First-principles data

Q: What does r²SCAN give for LaZn3Al in I4mm?
A: The phonon-limited resistivity at 300 K is 18.5 μΩ cm.

Q: What does optB86b-vdW give for MoRu7 in P-6m2?
A: The volume is 13.7 Å³/atom.

Q: What does rVV10 give for ZrSnPt3Se10 in P3m1?
A: The density of states within about 0.4 eV of the Fermi level is 0.221 states/eV per atom, the shear modulus (Hill average) is 23.95 GPa, the Young's modulus (Hill average) is 61.18 GPa, the elastic constant C11 is 128.5 GPa, the elastic constant C12 is 41.90 GPa and the elastic constant C13 is 25.28 GPa.

Task: estimate the r2SCAN+SOC result for Hf2Mo3Pt in R-3m.
Answer: energy of formation -0.37 eV/atom